Calculated properties

According to HISS, VMoRu6 in Amm2, no. 38 (remark: doubtful: it includes the strain energy of another functional's geometry) has a mixing energy relative to VRu3 and MoRu3 in the P63/mmc structure of 17.01 meV/atom.